Calculated properties

## Ru at the Σ11 symmetric tilt grain boundary of bcc Mo with boundary plane (113) and tilt axis [1-10], 0.99 nm² per solute atom
PBEsol results
remark: the same calculation in r2SCAN missed its lab check
minimum segregation energy over all sites, relative to a substitutional site in bulk Mo (negative if bound): -1.01 eV